Calculated properties

r2SCAN run on a-InGaO (In:Ga = 1:1), H atom (neighbours Ga at 1.69 Å (which has 4 O), In at 2.05 Å (5 O); nearest O at 2.56 and 2.75 Å) at an O vacancy holding one H (charge +1; as H on metal; the missing O was bonded to 3 In and 1 Ga; nearest metals Ga at 1.8 Å, In at 2.3 Å, In at 2.4 Å, Ga at 3.2 Å and In at 3.3 Å) (remark: such values missed their lab check, which had only other elements; a learned potential made the glass) finished: ²H QCC (C_Q) = 0.057 MHz, quadrupolar asymmetry parameter η_Q = 0.23